DFT results

1. tetragonal BaYMn4P4 (P4/mmm), at a pressure of 1.5 GPa: SevenNet-l3i5 (machine-learned potential) volume 16.3 Å³ per atom
2. monoclinic C12H28NiP2Se4 (P21/c): r²SCAN+rVV10 (remark: doubtful) hole effective mass (harmonic mean over directions) 8.851 m_e